compound, symmetry, case, functional, remark, result
polar orthorhombic (Pca21) Hf0.5Zr0.5O2 with Y on 6.25% of the cation sites and Ta on 6.25% of the cation sites, -, "stress-free, one quasi-random Hf14Zr14Y2Ta2O64 cell, lowest unconstrained path found for polarization reversal in 32 formula units", r2SCAN+rVV10, -, V‡ per cation site 33.75 Å³; calculated bandgap energy (at the transition state) 4.4 eV
reaction dmap* + N2H4* → Hdmap* + NH2NH* on Cu(111), -, "Hdmap: 1-dimethylamino-2-propanol, dmap: 1-dimethylamino-2-propoxide", rev-vdW-DF2, this method missed its lab check, activation energy relative to the separately adsorbed reactants 0.69 eV
OH-terminated amorphous SiO2 (4.1 OH nm⁻²), -, "band of the rock of CH2 bonded to C and Si (mixed with the rock of CH3 bonded to C; one mode per cell) at the reacting site after the step O-H* + Si(nPr)Cl3 → O-Si(nPr)Cl2* + HCl, 1.5 nm² surface cell", DFT-PBEsol, "such values missed their lab check in r2SCAN+rVV10; one small patch, and a learned potential made the glass; the product may have lower forms", harmonic wavenumber 784 cm^-1
Nb3Si2, P4/mbm, -, r2SCAN+rVV10//rev-vdW-DF2, not checked against measurements, "Gibbs energy of formation, harmonic approximation, 200 °C -0.697 eV per atom; Gibbs energy of formation, harmonic approximation, 300 °C -0.692 eV per atom; Gibbs energy of formation, harmonic approximation, 400 °C -0.687 eV per atom"